First-principles data

## Hf2Ta2C3 [C2/m]
DFT (r2SCAN) results
imaginary dielectric function ε2 (interband only) at 0.5 eV: 52
imaginary dielectric function ε2 (interband only) at 0.75 eV: 45
imaginary dielectric function ε2 (interband only) at 1 eV: 33
imaginary dielectric function ε2 (interband only) at 1.25 eV: 27
imaginary dielectric function ε2 (interband only) at 1.5 eV: 23
imaginary dielectric function ε2 (interband only) at 2 eV: 16

## Sn2Pt2BaLi [P-3m1]
DFT (r2SCAN) results
imaginary dielectric function ε2 (interband only) at 0.5 eV: 17
imaginary dielectric function ε2 (interband only) at 0.75 eV: 9.2
imaginary dielectric function ε2 (interband only) at 1 eV: 18
imaginary dielectric function ε2 (interband only) at 1.25 eV: 16
imaginary dielectric function ε2 (interband only) at 1.5 eV: 13
imaginary dielectric function ε2 (interband only) at 2 eV: 12